When the Σ9(221)[11̄0] STGB in CsCl-type NiAl with Ta substituted for Ni (1.35 at/nm² of solute) is calculated with r2SCAN meta-GGA (remark: not checked against measurements; a lower structure may exist), the segregation energy at the most favorable site relative to the corresponding bulk NiAl site, negative if segregating is -1.44 eV.